Calculated properties

Task: estimate the r2SCAN ΔSCF result for the O atom (of those within 4 Å) whose 1s level changes most at an O vacancy (charge 0) in Ga2O3 in the amorphous phase (remark: not checked against measurements; a learned potential made the glass; some sites include a lasting rearrangement of the glass).
Answer: average O 1s chemical shift from the mean oxygen binding energy in the defect-free film (17 sites) 0.00 eV, O 1s binding energy minus its mean over O atoms in the defect-free film, lowest of 17 sites -0.90 eV, ΔBE(O 1s) relative to the O mean in the defect-free film (max of 17 sites) 0.73 eV, 1σ scatter in ΔEB(O 1s) over 17 sites 0.57 eV, average O 1s chemical shift for oxygen bonded to 3 Ga (12 sites, relative to the mean oxygen binding energy in the defect-free film) 0.03 eV and average O 1s chemical shift for oxygen bonded to 4 Ga (3 sites, relative to the mean oxygen binding energy in the defect-free film) 0.44 eV

Q: What does CCSD(T) with measured sublimation enthalpies give for the reaction Ru(acac)2(CO)2(g) + 19/3 O3(g) → Ru(s) + 6 CO2(g) + 6 CO(g) + 7 H2O(g) (acac: acetylacetonate)?
A: The ΔH_298K for the reaction is -47.48 eV.

Q: What does r²SCAN give for GaN [P63mc] (wurtzite-type, sheared along [11-2-3] on (11-22) with the remaining stresses relaxed to zero)?
A: The τ_true(γ = 21%) is 21.8 GPa, the τ_true(γ = 23.2%) is 22.3 GPa, the τ_true(γ = 24.5%) is 22.2 GPa, the τ_true(γ = 26.2%) is 21.4 GPa and the τ_true(γ = 28%) is 18.5 GPa.

Q: What does PBEsol on r2SCAN geometries give for the γ-line for a rigid shift of 1/3[-12-10] on the (10-10) plane of Zr [P63/mmc] (3% compressive strain normal to the plane, including the work done against the constant normal stress) (remark: not checked against measurements)?
A: The γ_usf with in-plane atomic positions held fixed and relaxation along the plane normal is 267 mJ/m².

Q: What does HSE06 give for an O vacancy with added N near the interface of amorphous Al2O3 on amorphous InGaZn4O7 (0.2 Å into the amorphous InGaZn4O7 from interface 2) (remark: one site in one model)?
A: The net spin magnetic moment in charge state -1 is 0.00 μB, the d_min of the N atom (bond to Al, q = -1) is 1.874 Å and the q_IAO(N), charge state -1 is -1.17 e.

Task: estimate the PBEsol on HSE06 geometries result for C on Si's site next to a vacancy of Si in zinc-blende SiGe [F-43m] (an ordered alloy, charge +1, spin 1/2, about Cs symmetry, nucleus: Si with 4 Ge at 2.39 to 2.47 Å, 2.47 Å from the atom with the most spin, mean of 2 alike) (remark: sensitive to the k-mesh).
Answer: site spin magnetisation (Voronoi-cell integration) 0.030 electrons

Q: What does r2SCAN+rVV10 with PBEsol's Born charges and ε∞ give for scandium-doped TiO2 anatase with interstitial hydrogen (1 Sc in place of Ti and 1 H_int in 16 formula units) (lowest arrangement found, stress-free, space group Pm, the ideal anatase cell's axes a ≤ b, single domain at 0 K and fixed strain) (remark: this method missed its lab check)?
A: The dielectric constant along a between fields of ±1 MV/cm is 60.0, the field-induced polarization along a at 1 MV/cm (stiffer sense) is 5.21 μC/cm2, the capacitive energy density at an a-axis electric field of 1 MV/cm with the stiffer polarity is 2.55 J/cm³, the a-axis polarisation induced by a field of 1 MV/cm in the more polarisable sense is 5.23 μC/cm2 and the ESD at 1 MV/cm along a (softer bias polarity) is 2.58 J/cm³.

Task: estimate the ωB97M-V//ωB97X-D3(BJ) result for gaseous TiCl3(NEtMe) (name: trichloro(ethylmethylamido)titanium) (remark: the ion is at best metastable).
Answer: E(cation, optimized) − E(cation, neutral geometry) -0.63 eV

Q: What does r²SCAN give for an O atom (bonded to 1 In, 1 Ga and 1 Zn at 1.85 to 2.12 Å) in InGaZnO4 in the amorphous phase (undefected host, quenched structure no. 7) (remark: such values missed their lab check; a learned potential made the glass)?
A: The ¹⁷O quadrupolar coupling constant C_Q is 5.18 MHz and the EFG tensor asymmetry is 0.19.

Q: What does r2SCAN+rVV10 give for Ti(OiPr)4 adsorbed on fluorinated monoclinic HfO2(-111), with 18.3 F per nm² (adsorbed without dissociation, 0.57/nm²) (remark: the surface is metastable, as it has a lower form; a bond of the surface opens)?
A: The E_def(surface) is 1.95 eV, the adsorbate distortion energy is 0.84 eV, the E_int between the deformed adsorbate and surface is -5.48 eV and the nonlocal vdW term of the adsorption energy is -1.22 eV.

Q: What does HSE06 give for substitutional Ga on the Si site (GaSi) in sinoite (Si2ON2) (remark: a further charge may be stable; a lower state may be missing; a charge may not be stable; not checked against measurements)?
A: The upper limit of the stable charge-state range is 1 e.

Task: estimate the r2SCAN-D4/SMD//B3LYP-D4 result for the aqueous cleavage of the Zr-O bond of Zr(OH)3-OSi(OH)3 (a cluster model of a silicate of Zr) by HF with H3O⁺ (3 further explicit waters, etchant at 1 mol/L, its parts already together, a path on which the metal first binds the new group) (remark: this method missed its lab check; the change with temperature is unreliable; the metal has fewer neighbors than in many solids, so may react far more easily than its film; the metal may hold too few waters; ωB97M-V's barriers on metals are below measured ones; forms with a further bridge, which can be much lower, were left out).
Answer: log₁₀(k_TST/s⁻¹) per bond (80 °C, [preassociated etchant] = 1 M) 3.9

Q: What does r2SCAN-D4//ωB97X-D3(BJ) give for OsCl4⁻ formation by electron attachment to gas-phase OsOCl4 with loss of a neutral oxygen atom (remark: not checked against measurements)?
A: The 0 K thermochemical limit for the reaction is 1.11 eV.

Task: estimate the PBE0-D3(BJ)/SMD//B3LYP-D4 with 12 explicit outer waters result for the ligand-exchange equilibrium [Zr(OH)4(H2O)2] + NH3 ⇌ [Zr(NH3)(OH)4(H2O)] + H2O in water (remark: not checked against measurements, and ωB97M-V/SMD's mean absolute error on binding constants is 1.8 log units).
Answer: base-10 logarithm of the equilibrium constant at 25 °C 1.8

Task: estimate the r2SCAN+rVV10 result for the reaction N-H* + MoCl5 → N-MoCl4* + HCl (first ligand exchange) on β-Si3N4(0001) with mixed NH2 (6.0 per nm²) and NH (6.0 per nm²) termination (lateral cell area of 1.50 nm²) (remark: other bonds change too).
Answer: new Mo-N bond length in the product 1.72 Å

Q: What does PBE0-D3(BJ) on r2SCAN+rVV10 geometries give for one He atom in Si40O40N18C10H14 model of amorphous SiOCN with 11 at.% hydrogen (at the migration bottleneck of one glass model, inside a ring with 7 Si, 2 N and 5 O members, centred 1.76 Å from the nearest atom before gas insertion, tightest contact 2.18 Å from guest He to host O) (remark: not checked against measurements; the glass is a bond-switching model)?
A: The Ea for permeation (highest transition state on the easiest route through the glass vs. the free gas) is 0.62 eV and the ETS − E_min for diffusion (TS: highest point of the easiest path through the glass, min: lowest-energy site) is 0.66 eV.

Q: What does transition-state theory on rev-vdW-DF2//r2SCAN+rVV10 (no better than guessing on published processes) give for the initial uptake of B2H6 with no inhibitor on bare Si(100), with buckled dimers (p(2×2)) versus amorphous Si3N4 with 4.3 NH2 and 4.3 NH per nm² (precursor partial pressure 10 Pa) (remark: this method missed its lab check on sticking probabilities; first steps on ideal surfaces, not a film's selectivity; one patch of a glass that a learned potential made; the limits are for a further step that takes 1 s or no time; the slab has a lower form; this approach missed its lab check on selectivity; uptake on bare Si may be too low)?
A: The lower bound of the common logarithm of the bare Si to Si3N4 uptake-rate ratio at T = 400 °C is -2.9, the lower bound of the common logarithm of the bare Si to Si3N4 uptake-rate ratio at T = 500 °C is -4.2, the lower bound of the common logarithm of the bare Si to Si3N4 uptake-rate ratio at T = 600 °C is -5.2, the upper limit on the base-10 logarithm of the ratio of precursor uptake rates on bare silicon versus Si3N4 at 400 °C is 8.7, the upper limit on the base-10 logarithm of the ratio of precursor uptake rates on bare silicon versus Si3N4 at 500 °C is 9.3 and the upper limit on the base-10 logarithm of the ratio of precursor uptake rates on bare silicon versus Si3N4 at 600 °C is 9.7.

Task: estimate the harmonic transition-state theory on r2SCAN+rVV10//rev-vdW-DF2 result for the reaction Cu(CF3C(O)CC(CF3)O)(hfac)* → Cu(hfac)* + CF3C(O)CC(CF3)O* on Al-terminated θ-CuAl2(001) (hfac: hexafluoroacetylacetonate) (remark: the same calculation in rev-vdW-DF2 missed its lab check on barriers; the saddle has no imaginary mode on a rigid slab; the surface itself rearranges; further bonds break past the saddle).
Answer: log10 of the rate constant of the forward reaction in s⁻¹ at 200 °C 4.6, log10 of the rate constant of the forward reaction in s⁻¹ at 300 °C 6.2, log10 of the rate constant of the forward reaction in s⁻¹ at 400 °C 7.2 and log10 of the backward rate constant in site⁻¹ s⁻¹ at 300 °C and unit coverages -1.7

Task: estimate the a collision-limit estimate on ωB97M-V//PBE0-D3(BJ) result for the gas-phase reaction TaCl4(OSiH3) → TaCl4 + OSiH3 (remark: not checked against measurements).
Answer: upper bound on log10(k∞/s⁻¹) at 200 °C -29.5, upper bound on log10(k∞/s⁻¹) at 300 °C -21.1 and upper bound on log10(k∞/s⁻¹) at 400 °C -15.1

Q: What does scalar-relativistic r2SCAN give for a neutral Rh atom interacting with a neutral Ag atom in vacuum (lowest-energy spin-unrestricted solution found)?
A: The Nα − Nβ at R = 0.35 Å is 4, the Nα − Nβ at R = 0.4 Å is 4, the Nα − Nβ at R = 0.45 Å is 6, the Nα − Nβ at R = 0.5 Å is 4, the Nα − Nβ at R = 0.7 Å is 0.00 and the Nα − Nβ at R = 0.8 Å is 2.

Q: What does LC-ωPBE give for an O3≡Si• dangling bond near the SiO2/Si0.75Ge0.25(110) interface, with the Si0.75Ge0.25 pseudomorphically strained to Si (4.3 Å into the amorphous SiO2 from interface 2, total charge 0, reaction: Si• + H2 → Si-H + H) (remark: one path at one site in one model; the reactants have a lower arrangement; the same calculation in HSE06 missed its lab check)?
A: The activation barrier in the forward direction is 0.28 eV.

Task: estimate the r2SCAN+rVV10 result for SiH(NMe2)3 adsorbed on bare θ-TaN(0001), ending in Ta (coverage 1.12 per nm², intact) (remark: this method missed its lab check; the surface is metastable, as it has a lower form; at best metastable, as a reacted form is lower in r2SCAN+rVV10).
Answer: E_ads (negative for stable adsorption) -2.47 eV

Q: What does optB88-vdW//rev-vdW-DF2 give for the reaction SiCl3N(CH3)2* → N(CH3)2* + SiCl3* on Si-terminated IrSi(011) (axes b < a < c) (remark: the same calculation in rev-vdW-DF2 missed its lab check; only an estimate, as no saddle converged; further bonds break past the saddle)?
A: The activation energy from the adsorbed reactant is 0.40 eV and the TS energy vs. gas-phase reactant is -0.73 eV.

Task: estimate the PW6B95-D3(BJ)//ωB97X-D3(BJ) result for the gas-phase protolysis Ni(CH2CHCH2)Cp + HCl → Ni(CH2CHCH2)Cl + CpH (remark: the same calculation in ωB97M-V missed its lab check on transition metals' reaction enthalpies).
Answer: ΔrH(298 K) 47.8 kJ/mol